Q: What does r2SCAN meta-GGA give for Li segregated at the Σ5 (310)[001] symmetric tilt grain boundary in fcc Cu (solute concentration at the boundary of 1 atom/0.81 nm²) (remark: this method missed its lab check)?
A: The segregation energy at the most stable site, relative to a substitutional site in bulk Cu (negative = favorable segregation) is -0.47 eV.